Calculated properties

compound; system; functional; remark; length of the new Pd-O bond in the product [Å]
OH-covered a-SiO₂ with 4.1 OH sites per nm²; "reaction O-H* + O-Pd(acac)* → (O)2Pd* + Hacac (later ligand exchange; following O-H* + Pd(acac)2 → O-Pd(acac)* + Hacac; the grafted Pd is bonded to one O and one OH of the surface), 1.45 nm² surface cell"; r2SCAN+rVV10; "may be largely strain; one patch of a glass that a learned potential made"; 1.89